Computed values

According to r2SCAN with HSE06 band edges, Al on Mg's site in MgZn2N2 [P-3m1] (in equilibrium with the phases into which the crystal would decompose) has a formation energy E_f of the defect with charge +1 for a Fermi level at the top of the valence band of 0.93 eV and a formation energy E_f of the defect with charge 0 for a Fermi level at the top of the valence band of 2.38 eV.

According to r2SCAN+rVV10 with HSE06 band edges, the Mg_In defect in K2LiInAs2 [Cmce] (under the most favorable growth conditions for the defect) has a formation energy E_f of the defect with charge 0 for a Fermi level at the top of the valence band of 0.53 eV and a formation energy E_f of the defect with charge -1 for a Fermi level at the top of the valence band of 0.60 eV.

According to r2SCAN with HSE06 band edges, the Cr_Pt defect in PtIn6Ge2O9 [Fm-3m] (under the most favorable growth conditions for the defect) has a formation energy E_f of the defect with charge +1 for a Fermi level at the top of the valence band of 3.42 eV, a formation energy E_f of the defect with charge 0 for a Fermi level at the top of the valence band of 4.12 eV, a formation energy E_f of the defect with charge -1 for a Fermi level at the top of the valence band of 5.01 eV and a formation energy E_f of the defect with charge -2 for a Fermi level at the top of the valence band of 8.10 eV.

According to r2SCAN with HSE06 band edges, the Vac_Tb defect in TbTaO4 [C2/c] (under the most favorable growth conditions for the defect) has a formation energy E_f of the defect with charge +2 for a Fermi level at the top of the valence band of 3.83 eV, a formation energy E_f of the defect with charge -1 for a Fermi level at the top of the valence band of 7.96 eV, a formation energy E_f of the defect with charge -2 for a Fermi level at the top of the valence band of 9.11 eV and a formation energy E_f of the defect with charge -3 for a Fermi level at the top of the valence band of 10.49 eV.

At the r2SCAN with HSE06 band edges level, the Ag_i defect in B1 MgO (under the most favorable growth conditions for the defect) shows a formation energy E_f of the defect with charge +3 for a Fermi level at the top of the valence band of 5.08 eV, a formation energy E_f of the defect with charge +2 for a Fermi level at the top of the valence band of 5.53 eV, a formation energy E_f of the defect with charge +1 for a Fermi level at the top of the valence band of 6.68 eV, a formation energy E_f of the defect with charge 0 for a Fermi level at the top of the valence band of 12.33 eV and a formation energy E_f of the defect with charge -1 for a Fermi level at the top of the valence band of 18.63 eV.

According to r2SCAN with HSE06 band edges, the Pt_Zr defect in ferroelectric orthorhombic ZrO2 (under the most favorable growth conditions for the defect) has a formation energy E_f of the defect with charge -4 for a Fermi level at the top of the valence band of 15.37 eV.

According to r2SCAN with HSE06 band edges, the H_i defect in chalcopyrite CuGaS2 (under the most favorable growth conditions for the defect) (remark: further charges may be stable) has a formation energy E_f of the defect with charge +1 for a Fermi level at the top of the valence band of 0.98 eV, a formation energy E_f of the defect with charge 0 for a Fermi level at the top of the valence band of 2.34 eV and a formation energy E_f of the defect with charge -1 for a Fermi level at the top of the valence band of 3.52 eV.

According to r2SCAN with HSE06 band edges, the Te_i defect in In2TeO6 [P321] (under the most favorable growth conditions for the defect) (remark: further charges may be stable) has a formation energy E_f of the defect with charge +4 for a Fermi level at the top of the valence band of -4.77 eV.

According to r2SCAN+rVV10 with HSE06 band edges, the Vac_Te defect in Cu2Al2Te3Se [C2] (2a site (0, 0.74, 0), most favorable growth conditions for the defect) (remark: further charges may be stable) has a formation energy E_f of the defect with charge +2 for a Fermi level at the top of the valence band of 2.13 eV, a formation energy E_f of the defect with charge +1 for a Fermi level at the top of the valence band of 3.02 eV, a formation energy E_f of the defect with charge 0 for a Fermi level at the top of the valence band of 2.82 eV, a formation energy E_f of the defect with charge -1 for a Fermi level at the top of the valence band of 4.61 eV and a formation energy E_f of the defect with charge -2 for a Fermi level at the top of the valence band of 5.15 eV.

At the r2SCAN with HSE06 band edges level, the Li_Zn defect in chalcopyrite ZnGeAs2 [I-42d] (under the most favorable growth conditions for the defect) shows a formation energy E_f of the defect with charge 0 for a Fermi level at the top of the valence band of 0.74 eV and a formation energy E_f of the defect with charge -1 for a Fermi level at the top of the valence band of 0.75 eV.

At the r2SCAN with HSE06 band edges level, the Pm_Sc defect in Sc2Se2S [C2/m] (Wyckoff position 2d (0, 0.5, 0.5), growth conditions most favorable for the defect) shows a formation energy E_f of the defect with charge 0 for a Fermi level at the top of the valence band of 0.33 eV.

According to r2SCAN+rVV10 with HSE06 band edges, the Zn_Cu defect in AgCuZnSiTe4 [I-4] (under the most favorable growth conditions for the defect) (remark: further charges may be stable) has a formation energy E_f of the defect with charge +1 for a Fermi level at the top of the valence band of 0.12 eV and a formation energy E_f of the defect with charge 0 for a Fermi level at the top of the valence band of 1.09 eV.